Calculations on interstitial O near the interface of SiO2 on the polar faces of Al0.25Ga0.75N (0.5 Å into the amorphous SiO2 from interface 2, the N face, (000-1), of Al0.25Ga0.75N against SiO2, bonded to 1 Ga + 1 Si at charge +2, bonded to 1 Ga + 1 Si at charge -2) with HSE06 (remark: one site in one model; a metastable level; the defect moves or rebonds away from this site; its depth differs with its charge; this method missed its lab check; includes rebonding) yield a ΔQ = (Σ m_i ΔR_i²)^½ between charge states 0 and -1 of 13.6 amu^½ Å.
Calculations on the short-circuited Ru(0001)/Pca2_1-HfO2(111)/Ru(0001) heterostructure (6 cation planes thick, hcp Ru strained to fit the film, abrupt single-domain model, polarization counted from cubic fluorite, with 1/2 O added and 1/2 H added for each outermost cation at its top interface, polarized away from the top interface) with LDA on r²SCAN+rVV10 geometries (remark: not checked against measurements; includes any change in the interface's reconstruction) yield an energy change from the stoichiometric interface relative to O2 and H2 at 0 K, uncorrected of -3.25 eV per OH added.
With HSE06 on r²SCAN geometries, we obtain for an O atom (bonded to 1 In and 2 Ga at 1.84 to 2.10 Å) in amorphous In-Ga oxide (In:Ga = 1:1) (defect-free, quenched sample 7) (remark: such values missed their lab check; a learned potential made the glass) a nuclear quadrupole coupling constant C_Q of ¹⁷O of 4.86 MHz.
With r²SCAN on r²SCAN+rVV10 geometries, we obtain for a C atom (in C4F5; bonded to 2 F and C; C-F 1.32 to 1.33 Å, C-C 1.34 Å) of reacted hexafluorobutadiene (split into C4F5 (on O) and F (on Hf)) on aminated m-HfO2(001) with 3.8 bridging NH2/nm² and 3.8 bridging OH/nm² (0.95 nm⁻² coverage) (remark: the surface is metastable, as it has a lower form; other products may be lower) a Bader charge on C in the ground state of 1.06 e, a final-state Bader charge of C, including the core-hole charge of 0.22 e and a core-hole-induced increase in the adsorbate's Bader electron count (overestimates CT) of 0.26.
With a mean-field microkinetic model on rev-vdW-DF2 (worse than guessing on published processes), we obtain for RuAl film growth from Ru(CO)5–AlH3(N(CH3)3) thermal ALD cycles on RuAl(110) terminated by both aluminum and ruthenium (doses: 10 Pa for 2 s then 100 Pa for 10 s, with 5 s purges) (remark: this model missed its lab check; growth from the precursor alone may be false; the model has no sink for the precursor's carbon, so any that stays limits growth; unlimited, CVD-like growth from an endless supply of gas, off the film's composition, with solid Al2O3 favoured; the co-reactant alone keeps depositing its own metal) a net growth per cycle (GPC) of Al at 100 °C of 3.4e+06 atoms/nm² and a net growth per cycle (GPC) of Ru at 100 °C of 0.17 atoms/nm².
Calculations on a metal with a share of the trapped electrons at interstitial H (charge -1; with two electrons trapped on metals) in In-Ga-Zn oxide (amorphous, 4:1:1 metal atomic ratio) with LAK ΔSCF on r²SCAN geometries (remark: not checked against measurements; a learned potential made the glass; without the cell's charged background, about 0.2 eV higher per unit of positive charge; most sites may ionize in a larger cell; some sites include a lasting rearrangement of the glass; most sites are probably less stable than at charge +1) yield a mean Zn 2p core-level binding-energy shift over 4 Zn sites (relative to the Zn mean in the defect-free film) of -0.30 eV, a Zn 2p binding energy minus its mean value in the defect-free film (minimum over 4 Zn sites) of -0.51 eV and a Zn 2p core-level binding energy shift relative to the Zn average in the defect-free film (maximum over 4 sites where the atom is Zn) of -0.07 eV.
Calculations on the exit-channel complex of the gas-phase ligand exchange TaI5 + Al(N(CH3)2)3 → Ta(N(CH3)2)I4 + Al(N(CH3)2)2I (calculated as a singlet) with PBE0-D3(BJ)//ωB97X-D3(BJ) (remark: not checked against measurements) yield a H − H(separated reactants) at 298 K of -139.4 kJ/mol.
With r²SCAN, we obtain for the B_Ga–Sc_Ga center in GaN (charge 0, atom: B with 4 N at 1.61 to 1.74 Å, part of the defect) a ground-state Bader charge of B of 2.18 e.
With DD-r²SCAN, we obtain for Ca on Al's site next to Si on Al's site in wurtzite AlN (space group P63mc) (in its lowest form at each charge) (remark: the spin is unsure; the pair may not be bound; not checked against measurements) a ΔV_rel (q = +2, E_F = E_V) of 9.1 Å³, a charge-state +2 relaxation volume, Fermi level pinned to the conduction band edge of 23.2 Å³, a formation energy shift per percent of tensile biaxial (001) strain, q = +2, at E_F = E_V of -16 meV/%, a dE_f/dε for uniaxial stress ∥ [100] (ε > 0 in tension, q = +2, E_F = E_VBM, min. over orientations) of -30 meV/% and a maximum strain derivative of the defect formation energy over orientations, uniaxial tension along [100], charge state +2, Fermi level at the VBM of 8 meV/%.
With DD-PBE0 on HSE06 geometries, we obtain for B on Mg's site next to Na on Mg's site in MgO (space group Fm-3m) (charge +1, spin 1/2, about C1 symmetry, nucleus: Mg with 6 O at 2.05 to 2.15 Å, 2.15 Å from the atom with the most spin) a C_Q(²⁵Mg) of 4.62 MHz and a local spin population from Voronoi analysis of -0.004 electrons.
Calculations on Mo dissolved interstitially in a-SiCN:H with 21% H (averaged over cells with only the lowest-energy site of each counted) with HSE06 on r²SCAN geometries (remark: not checked against measurements; the glass is a bond-switching model; the guest binds to a flaw of the glass in some cells; inside a band) yield a (4+/3+) level relative to the valence band maximum of -0.62 eV.
With PBEsol, we obtain for perovskite SrHfO3 with 1 Bi for Sr and 1 K for Sr in 8 formula units (lowest arrangement found, stress-free, space group Pm, pseudocubic axes a ≤ b ≤ c) (remark: the same calculation in PBEsol on the r2SCAN+rVV10 structure missed its lab check) a high-frequency dielectric constant along a of 4.64, a relative permittivity at optical frequencies for E ∥ b of 4.65 and a c-axis electronic dielectric constant of 4.65.
With HSE06, we obtain for a missing C atom near the SiO2/4H-SiC(1-100) interface (on the 4H-SiC side, 5.6 Å from interface 2, site with 4 Si nearest neighbors) (remark: one site in one model) a net spin magnetic moment in charge state -1 of 1 Bohr magnetons, a minimum silicon–silicon separation across the vacancy in the -1 charge state of 2.51 Å and a largest local magnetic moment by Hirshfeld analysis, on Si, charge state -1 of 0.21 Bohr magnetons.
With HSE06, we obtain for oxygen interstitial close to the amorphous Al2O3/amorphous In3GaZn2O8 interface (2.4 Å into amorphous In3GaZn2O8 from interface 1, bonded to 2 Ga + 1 O at charge +2 and to 2 Ga + 1 Zn at charge -2) (remark: one site in one model; the defect moves or rebonds away from this site; this method missed its lab check) a thermodynamic transition level ε(+1/0) relative to the valence band maximum of amorphous In3GaZn2O8 of 1.11 eV, a depth of the (+1/0) defect level below the conduction band edge of amorphous In3GaZn2O8 of 1.16 eV, a thermodynamic transition level ε(+1/0) relative to the valence band maximum of amorphous Al2O3 of 0.95 eV and a depth of the (+1/0) defect level below the conduction band edge of amorphous Al2O3 of 4.49 eV.
With LAK on r²SCAN geometries, we obtain for an O atom (bonded to 2 In and 1 Ga; 2.86 Å from the defect) at interstitial H (charge -1; as a hydroxyl; nearest metals In at 2.4 Å, In at 2.7 Å, In at 2.7 Å, In at 3.0 Å and Ga at 3.2 Å) in amorphous In-Ga-Zn oxide (In:Ga:Zn = 3:1:1) (remark: such values missed their lab check; a learned potential made the glass; the structure isn't a minimum in HSE06; it may ionize in a larger cell; metals trap two of the electrons, and in HSE06 such forms are almost never as stable as charge +1; the sign means little, as η is near 1) a nuclear quadrupole coupling constant C_Q of ¹⁷O of -4.21 MHz.
With r²SCAN, we obtain for Sb diffusion in bulk Ru (remark: this method missed its lab check) a total activation energy for diffusion of 4.74 eV.